{"formula": "MgBa2Se3", "sg": "#71", "xc": "revM06", "E_onset (α = 10 μm⁻¹) [eV]": 4.738, "reflectance at 589 nm [%]": 13.68, "index of refraction n for 589 nm light": 2.174, "Im(ñ) at 589 nm": 0.000, "index of refraction n for 193 nm light": 2.463, "Im(ñ) at 193 nm": 1.008}